Calculated properties

cinnabar HgTe in P3_121, Cu interstitial by r2SCAN+rVV10 -> effective volume of one added copper atom -4.8 Å3, Δμ_tot of the cell upon incorporation of a single Cu atom 0.00 μB
AgGd2Rh in P4/mmm, neutral vacancy on the Rh sublattice by r2SCAN -> total magnetic moment difference (cell with one vacancy minus perfect cell) 0.00 μB
S2Sb3Se2Ti2 in P-1 by r2SCAN+D4 -> density 4.97 g/cc, E_compound − E_competing phases 19 meV/atom, electronic density of states at the Fermi level N(E_F) 0.22 per eV per atom
O8P2V3 in P2_1/c by HSE06 -> calculated bandgap energy 3.89 eV
HfO8Sn3 in P2 by r2SCAN+rVV10 -> mean atomic volume 11.9 Å3/atom
BaMo3O18Sr8 in P1 by r2SCAN -> bulk elastic modulus 100 GPa
Li8HfO6 in R-3, (0001) surface by r2SCAN -> γ_surf 0.61 J m-2
O4ScTa in P2_1/c by r2SCAN+rVV10, averaged at 300 K -> avg. m_h* 2.29 mₑ